YRu4Si6 in I-42m, #121 by PET-OMat-S (machine-learned potential) -> lowest optical-branch frequency at the BZ center (negative for an imaginary mode) 39.64 cm-1
Ti3Ir in Fm-3m, #225 by DFT (PBEsol) (remark: not the ground state) -> lowest optical-branch frequency at the BZ center (negative for an imaginary mode) 176.5 cm-1
rock salt LuBi in Fm-3m, #225, -1.5% uniaxial strain along [001], other dimensions held by PET-OMAD-S (machine-learned potential) -> lowest optical-branch frequency at the BZ center (negative for an imaginary mode) 97.42 cm-1
Au2InGaSe2Te2 in C2, #5 by r2SCAN meta-GGA -> lowest optical-branch frequency at the BZ center (negative for an imaginary mode) -29.74 cm-1